According to optB88-vdW//r2SCAN+rVV10, the reaction Mo(CO)6 → Mo(CO)5* + CO at a full inhibitor layer of 1,2,4-triazole (bound by triazole + OH* → C2H2N3* + H2O; 3.4 per nm²), less one molecule per cell, on amorphous SiO₂ with 4.1×10¹⁴ OH/cm² (A = 1.45 nm² per cell) (remark: not checked against measurements; one patch of a glass that a learned potential made; the slab has a lower form) has a TS energy relative to separated reactants of 0.82 eV, an Ea from the adsorbed state of 1.68 eV, a ΔETS, inhibited minus uninhibited surface, each at its best site of 0.68 eV, an energy change of reaction from isolated reactants to adsorbed products of 0.42 eV and a reaction energy between isolated reactants and isolated products of 0.84 eV.